Simulation summary

Task: estimate the DFT (r2SCAN) result for SrZn5 [P6/mmm].
Answer: hyperbolic spectral bandwidth Δ(ħω) 0.00 eV and ⟨ε2^inter⟩ (800–2500 nm) 25

Task: estimate the DFT (r2SCAN) result for MgAgZnGa2 [Cmcm].
Answer: hyperbolic spectral bandwidth Δ(ħω) 0.00 eV and ⟨ε2^inter⟩ (800–2500 nm) 75

Task: estimate the DFT (r2SCAN) result for Sr2Rh3As4 [P4mm, no. 99].
Answer: hyperbolic spectral bandwidth Δ(ħω) 0.12 eV and ⟨ε2^inter⟩ (800–2500 nm) 30

Q: What does DFT (r2SCAN) give for Mo2FeNi [P4/mmm]?
A: The hyperbolic spectral bandwidth Δ(ħω) is 0.00 eV and the ⟨ε2^inter⟩ (800–2500 nm) is 53.